Simulation summary

When ScPdSn (space group P-62m) (+2% uniaxial strain along [0001], other dimensions held) is calculated with LAK, the density of states within about 0.2 eV of the Fermi level is 0.316 states/eV per atom.